initially bare monoclinic HfO2(-111), then modified (added HBr: 0.8 per nm²), recoil ejection of HfBr from the surface, kick along the outward normal to the group HfBr as a whole with ligands that it shared with its neighbours, which has 6 Hf-O and 2 Br-Hf bonds to the surface and whose Hf lies 2.03 Å below the highest atom, 1.31 nm² cell at 0 K by DFT (r2SCAN) => mean length of its Hf-O bonds to the surface (before the kick) 2.14 Å, mean length of its Br-Hf bonds to the surface (before the kick) 3.15 Å, Hf-Br bond length within the group (before the kick) 3.46 Å, total Bader charge of the group (before the kick) 1.91 e, Bader charge of the kicked Hf (before the kick) 2.61 e, mean Bader charge of the Hf bonded to it (before the kick) 2.61 e